DFT results

Q: What does r2SCAN give for YFeO3 in P63/mmc (ε_biax = +4.5% in the (0001) plane, all other strains zero) (remark: not the ground state)?
A: The largest on-site spin moment is 4.116 Bohr magnetons, the total energy per atom referenced to zero strain is 52.10 meV/atom and the mean in-plane stress (negative in compression) is 13.46 GPa.